Crystal	Symmetry	System	Theory	Remark	Result
InAlN2	Pmn21	-	DFT (PBEsol)	-	hole effective mass (harmonic mean over directions) 0.428 m0
YInAlN3	No. 156	biaxially strained by -3% in the (0001) plane, cell otherwise fixed	DFT (PBEsol)	-	hole effective mass (harmonic mean over directions) 0.700 m0; strain energy 34.21 meV atom⁻¹; half-trace of the in-plane stress tensor (compression negative) -16.29 GPa
Sr2TiPbO6	P4/mmm	-	DFT-LDA	doubtful	hole effective mass (harmonic mean over directions) 0.528 m0
ordered AlP0.5As0.5	No. 160	external pressure of 8 GPa	DFT (PBEsol)	-	hole effective mass (harmonic mean over directions) 0.299 m0
Mg2TlAlI8	No. 65	-	PBE+D4	-	hole effective mass (harmonic mean over directions) 0.463 m0
KSbSe2	P2/c	+4.5% uniaxial strain along [001]	DFT (PBE)	doubtful	hole effective mass (harmonic mean over directions) 1.596 m0
Y3Au3Sb4	No. 220	biaxially strained by +2.4% in the (001) plane, cell otherwise fixed	DFT (PBEsol)	-	hole effective mass (harmonic mean over directions) 0.835 m0; strain energy 16.29 meV atom⁻¹; half-trace of the in-plane stress tensor (compression negative) 4.391 GPa
KLaHfPbO6	No. 216	-	WC	doubtful	hole effective mass (harmonic mean over directions) 1.414 m0